Simulation summary

HISS predicts that a slab model of the (0001) surface of MnPt2Ni9 (about 12 Å thick ({111} on the underlying cubic axes), with Fe for the outermost Ni) has a net magnetization of 1.7 μ_B/atom.

vdW-DF-cx gives the (010) surface of MgCdSSe [Cm] (10.4 Å film) an electron affinity (EA) of 4.0 eV.